Computed values

S impurity at the Σ9 (114)[11̄0] symmetric tilt grain boundary in body-centered cubic Mo, interstitial site of lowest energy, 1 impurity atom per 0.84 nm² by r²SCAN (remark: this method missed its lab check) => impurity segregation energy with respect to the substitutional position in bulk Mo (negative = attractive) -2.85 eV